Compound & Space group & Functional & Lowest zone-center optical phonon frequency (MLIP, imaginary shown as negative) [cm^-1] & MLIP highest zone-center phonon frequency without the non-analytical correction [cm^-1] & Lowest vibrational wavenumber among modes that double the unit cell (machine-learned force field, negative when imaginary) [cm^-1] & Most negative phonon frequency (MLIP, 0 if no imaginary modes) [cm^-1] & Maximum phonon frequency (machine-learning potential) [cm^-1] \\
\hline
Ag3ScO3 & P-1 & PET-MAD, harmonic, on a structure that the potential relaxed and DFT didn't & 6 & 674 & -15 & -15 & 674 \\